When the etch step (*Si)SiH3 → *SiH + SiH2(g) (SiH2 leaving) on Si(111) whose top-layer Si atoms each carry one H (simulation cell with a 1.15 nm² cross-section parallel to the surface) is calculated with RPBE//r²SCAN+rVV10 (remark: r2SCAN+rVV10 missed its lab check on barriers; a structure isn't fully relaxed; no saddle was found), the kinetic barrier is 2.44 eV.
When the etch step (*O)2SiF2 + H2O(g) → (*O)SiF2(OH) + *OH (H2O breaking the Si-O back bond; once the site has reacted with 1 HF) on α-cristobalite SiO2(101) with 4.9 single silanols per nm² (1.63 nm² cell) is calculated with ωB97M-V//r²SCAN+rVV10 with a CCSD(T) cluster correction (remark: r2SCAN+rVV10 missed its lab check on barriers; a higher saddle may lie on the way), the intrinsic activation energy (relative to the adsorbed reactant) is 1.54 eV, the transition-state energy relative to the separated reactants is 0.89 eV and the reverse reaction barrier is 1.00 eV.
We ran r²SCAN+rVV10 on the reaction O-Hf(NMe2)3* + H2O → O-Hf(NMe2)2(OH)* + HNMe2 (co-reactant's ligand exchange; following O-H* + Hf(NMe2)4 → O-Hf(NMe2)3* + HNMe2; the grafted Hf is bonded to one O and one OH of the surface) on amorphous HfO2 with 6.7 OH per nm² (1.19 nm² cell) (remark: this method missed its lab check on barriers; a barrierless path may exist; one patch of a glass that a learned potential made; the barrier may be largely the molecule's release from another site) and found that its activation barrier from the adsorbed state is 0.25 eV, its transition-state energy relative to the separated reactants is -0.62 eV, its reverse barrier from the adsorbed products is 0.83 eV and its maximum uphill energy along the full pathway through desorption, from any state to any later one is 0.57 eV.
When the reaction SiH4(g) + Cl* → H* + SiH3Cl(g) (exchange with a surface group; the two bonds swap partners) at a surface Ge atom next to Ge on Si(001)-(2×1)-Cl surface (cell cross-section 2.36 nm² parallel to the surface) is calculated with rev-vdW-DF2//r²SCAN+rVV10 (remark: not checked against measurements; a higher saddle may lie on the way; other bonds change too; the saddle covers only a later part of the step), the activation barrier from the adsorbed state is 1.29 eV, the transition-state energy relative to the separated reactants is 1.16 eV and the reverse barrier from the adsorbed products is 1.22 eV.